Task: estimate the r²SCAN+D3(BJ) result for SrB6 (Pm-3m) (-0.75% uniaxial strain along [110]).
Answer: E_strain 0.499 meV atom⁻¹ and applied uniaxial stress (σ > 0 for tension) -1.817 GPa

Q: What does MS1 give for orthorhombic ZnSiO₃ (No. 72) (uniaxial [001] strain of +2%, laterally clamped)?
A: The E_strain is 5.417 meV atom⁻¹ and the applied uniaxial stress (σ > 0 for tension) is 6.171 GPa.

Q: What does r²SCAN+D3(BJ) give for rhombohedral SnS₂ (No. 166) (-2.4% [11̄00] uniaxial strain)?
A: The E_strain is 5.418 meV atom⁻¹ and the applied uniaxial stress (σ > 0 for tension) is -3.090 GPa.

Q: What does PET-OMat-S+D3(BJ) (machine-learned potential) give for trigonal ZnHg₂Cd₃Te₆ (No. 156) (+2.4% biaxial strain in (0001), no Poisson relaxation)?
A: The E_strain is 10.44 meV atom⁻¹ and the average of the two in-plane principal stresses (tension taken as positive) is 1.965 GPa.

Task: estimate the PET-OMat-S (machine-learned potential) result for rhombohedral ordered Hf₀.₇₅Ti₀.₂₅Fe₂ (No. 160) (-1.5% equibiaxial strain in (101̄0)).
Answer: E_strain 4.395 meV atom⁻¹ and average of the two in-plane principal stresses (tension taken as positive) -3.462 GPa

Q: What does PET-OMAD-S (machine-learned potential) give for triclinic Hg₂SnZn₃S₆ (No. 1) (-2.4% [100] uniaxial strain)?
A: The E_strain is 1.833 meV atom⁻¹ and the applied uniaxial stress (σ > 0 for tension) is -0.991 GPa.

Task: estimate the PET-OMat-S (machine-learned potential) result for orthorhombic Co₅RuW₂ (No. 38) (+1.5% [010] uniaxial strain).
Answer: E_strain 2.919 meV atom⁻¹ and applied uniaxial stress (σ > 0 for tension) 5.161 GPa

Task: estimate the SCAN+rVV10 result for β-PbO₂ (+3% biaxial strain in (001), no Poisson relaxation).
Answer: E_strain 17.28 meV atom⁻¹ and average of the two in-plane principal stresses (tension taken as positive) 6.887 GPa

Q: What does PET-OMat-S (machine-learned potential) give for monoclinic Pd₂Cr (No. 11) (+2.4% biaxial strain in (001), no Poisson relaxation)?
A: The E_strain is 13.59 meV atom⁻¹ and the average of the two in-plane principal stresses (tension taken as positive) is 5.714 GPa.

Task: estimate the GFN1-xTB (tight binding) result for rhombohedral TiV₄C₅ (No. 166) (+2% equibiaxial strain in (0001)).
Answer: E_strain 9.460 meV atom⁻¹ and average of the two in-plane principal stresses (tension taken as positive) 7.844 GPa

Task: estimate the r²SCAN result for monoclinic Mo₄MgCa₃O₁₆ (No. 5) (+3% [001]/[010] shear strain).
Answer: E_strain -0.778 meV atom⁻¹ and shear stress σs -0.364 GPa

Task: estimate the MACE-MPA-0 (machine-learned potential) result for hexagonal PdCo₇ (No. 187) (+0.5% equibiaxial strain in (101̄0)).
Answer: E_strain 0.622 meV atom⁻¹ and average of the two in-plane principal stresses (tension taken as positive) 1.714 GPa

Q: What does MACE-MPA-0 (machine-learned potential) give for orthorhombic Co₂FeB (No. 62) (+1% equibiaxial strain in (100))?
A: The E_strain is 1.855 meV atom⁻¹ and the average of the two in-plane principal stresses (tension taken as positive) is 3.110 GPa.

Q: What does PET-OMat-S (machine-learned potential) give for orthorhombic Mo₂W₃Ta₃ (No. 71) (-1.2% [001] uniaxial strain)?
A: The E_strain is 1.748 meV atom⁻¹ and the applied uniaxial stress (σ > 0 for tension) is -2.773 GPa.

Task: estimate the PET-MAD-S 1.6+D3(BJ) (machine-learned potential) result for monoclinic Al₃InP₂SbAs (No. 8) (-1% equibiaxial strain in (100)).
Answer: E_strain 2.251 meV atom⁻¹ and average of the two in-plane principal stresses (tension taken as positive) -1.506 GPa

Q: What does PET-OMAD-S (machine-learned potential) give for orthorhombic PdMo (No. 51) (+3% equibiaxial strain in (100))?
A: The E_strain is 31.27 meV atom⁻¹ and the average of the two in-plane principal stresses (tension taken as positive) is 10.61 GPa.

Task: estimate the PET-OMat-S+D3(BJ) (machine-learned potential) result for NaCaLuH6 (P-6) (-0.8% biaxial strain in the (11-20) plane).
Answer: E_strain 0.561 meV atom⁻¹ and average of the two in-plane principal stresses (tension taken as positive) -1.073 GPa

Task: estimate the SCAN result for Heusler AlFe₂V (-1% equibiaxial strain in (001)).
Answer: E_strain 4.233 meV atom⁻¹ and average of the two in-plane principal stresses (tension taken as positive) -5.878 GPa

Task: estimate the LDA result for monoclinic Al₂GaP₃ (No. 9) (uniaxial [100] strain of +2%, laterally clamped).
Answer: E_strain 3.945 meV atom⁻¹ and applied uniaxial stress (σ > 0 for tension) 3.198 GPa

Task: estimate the MACE-MPA-0 (machine-learned potential) result for orthorhombic MgAsP (No. 21) (+1.5% [001]/[010] shear strain).
Answer: E_strain 0.309 meV atom⁻¹ and shear stress σs 0.290 GPa

Task: estimate the MACE-MPA-0 (machine-learned potential) result for orthorhombic Ge₂Si₁₁C (No. 44) (+2.4% equibiaxial strain in (100)).
Answer: E_strain 11.67 meV atom⁻¹ and average of the two in-plane principal stresses (tension taken as positive) 3.947 GPa

Task: estimate the r²SCAN+D3(BJ) result for trigonal SnHfS₂Te₂ (No. 164) (-1% equibiaxial strain in (0001)) (remark: doubtful).
Answer: E_strain 2.139 meV atom⁻¹

Task: estimate the PET-OMat-S (machine-learned potential) result for tetragonal RuV₇ (No. 139) (-4.5% [001] uniaxial strain).
Answer: E_strain 20.45 meV atom⁻¹ and applied uniaxial stress (σ > 0 for tension) -11.02 GPa

Q: What does GGA-PBEsol give for γ-Ti₃O₅ (No. 15) (+1.5% [010]/[100] shear strain)?
A: The E_strain is 0.564 meV atom⁻¹ and the shear stress σs is 1.099 GPa.